Q: What does DD-r2SCANH give for CsScS₂ (No. 194) (pressurized to 1.5 GPa)?
A: The computed smallest valence-to-conduction band gap at the same k-point is 4.176 eV.

Task: estimate the r2SCAN result for hexagonal lithium peroxide (No. 194) (sheared by +4.5% between the [0001] and [112̄0] axes).
Answer: average distance from each atom to its closest neighbor 1.768 Å, minimum distance from O to its nearest neighbors 1.528 Å and distance from oxygen to the furthest atom in its first coordination sphere 1.528 Å

Task: estimate the PBEsol result for iron chromium sulfide (No. 12) ((001) biaxial strain, ε = -2.4%).
Answer: lowest optical-branch frequency at the BZ center (negative for an imaginary mode) 173.3 cm^-1

Task: estimate the PET-OMAD-S (machine-learned potential) result for Cs2CoS2F (P-3m1).
Answer: compression modulus 56 GPa